When NaLaHfTiO6 [F-43m] is calculated with RPBE, the calculated min. direct gap is 2.543 eV.

We ran DFT-r2SCAN on NaAgSe [#129] and found that its calculated band gap E_g is 0.55 eV.

We ran WC on GeSi₅C₆ [#157] and found that its mean atomic volume is 10.7 A^3/atom.

We ran PET-OMat-S (machine-learned potential) on BeSc₂P₂Se [#187] and found that its mean atomic volume is 22.4 A^3/atom.

We ran DFT-PBE on hexagonal VSi₂ and found that its density of states within about 0.2 eV of the Fermi energy is 0.577 states/eV per atom.

We ran DFT-r2SCAN on Ge₃Si₇ [#44] and found that its hole conductivity effective mass (directional harmonic mean) is 0.185 mₑ.

When YB₃O₆ [#72] (-2.4% biaxial strain in the (100) plane) is calculated with HSE06@PBE, the calculated min. direct gap is 7.449 eV.

We ran DFT-PBE on Cd₃Hg₃Be₅ZnS₁₂ [#157] (-1.5% biaxial strain in the (0001) plane) and found that its mean atomic volume is 20.1 A^3/atom.

We ran RPBE on Lu₂Ni₃Si₅ [#72] and found that its calculated band gap E_g is 0.00 eV.

When Cu₃Al [#59] (-2% biaxial strain in the (001) plane) is calculated with DFT (LDA), the density of states within about 0.2 eV of the Fermi energy is 0.293 states/eV per atom.

When PbSnSSe [#38] is calculated with rev-vdW-DF2 (remark: doubtful), the CBM effective mass is 0.21 mₑ.

We ran DFT-PBEsol on Ta₄Cr₂N₃ [#12] and found that its mean atomic volume is 11.9 A^3/atom.

When Pd₄FePt₃ [#139] is calculated with PET-OMat-S (machine-learned potential), the minimum optical phonon frequency ω_min at the Γ point (imaginary modes negative) is 56.38 1/cm.

When Y₂Sn₂O₅Se₂ [#139] (at 4 GPa) is calculated with DFT-HSE06, the calculated band gap E_g is 1.05 eV.

We ran PET-OMAD-S (machine-learned potential) on Na₆ZnGe₂ [#12] (remark: without LO-TO splitting) and found that its highest-frequency Γ mode without LO–TO splitting is 264 1/cm.

We ran GW (G0W0@PBEsol) on YScInN₃ [#107] (+2% biaxial strain in the (100) plane) and found that its calculated min. direct gap is 1.326 eV.